| Crystal | Space group | Case | Method | Remark | Result |
|---|---|---|---|---|---|
| the gas-phase ion-pair formation e⁻ + Cu(CNMe) → Cu⁺ + CNMe⁻ (as loosely held pieces) + e⁻ | - | CNMe: methyl isocyanide | CCSD(T)//ωB97X-D3(BJ) | not checked against measurements | 0 K thermochemical threshold energy 8.74 eV |
| In₂O₃ (amorphous) | - | O atom (bonded to 3 In at 2.06 to 2.08 Å), melt-quench model no. 2, without defects | HSE06 on r2SCAN geometries | such values missed their lab check; a learned potential made the glass | C_Q (e²qQ/h) of ¹⁷O 5.37 MHz |
| Au | Fm-3m | free-standing 0.73 nm diameter [110] nanowire, 7 atoms per repeat | r²SCAN | this method missed its lab check on elements' work functions | electron work function 5.03 eV |
| neutral Re atom interacting with a neutral Au atom in vacuum | - | unrestricted formalism, lowest electronic state obtained | scalar-relativistic MP2 | unlike r2SCAN's | net number of unpaired electrons at 1.4 Å 0.00; net number of unpaired electrons at 1.5 Å 0.00 |